Computed values

Calculations on a V_O carrying 2 extra H atoms near the Al2O3 interface with cation-terminated In0.5Ga0.5As(001) (0.1 Å into In0.5Ga0.5As from interface 1 (cation-terminated top (001) face of In0.5Ga0.5As, in contact with Al2O3)) with HISS (remark: one site in one model; one charge is only metastable; the passivant doesn't stay bonded at the defect; the same calculation in HSE06 missed its lab check) yield a +4/+2 trap level above the In0.5Ga0.5As valence band edge of -0.85 eV and a +3/+2 trap level above the In0.5Ga0.5As valence band edge of -2.15 eV.

Calculations on P replacing In near the interface between pseudomorphic In0.5Ga0.5As and the InP(001) substrate (depth 3.8 Å in InP from interface 1, 4 P nearest neighbours) with HISS (remark: one site in one model; the same calculation in HSE06 missed its lab check) yield a +2/+1 trap level above the In0.5Ga0.5As valence band edge of 0.56 eV and a +1/0 trap level above the In0.5Ga0.5As valence band edge of 0.69 eV.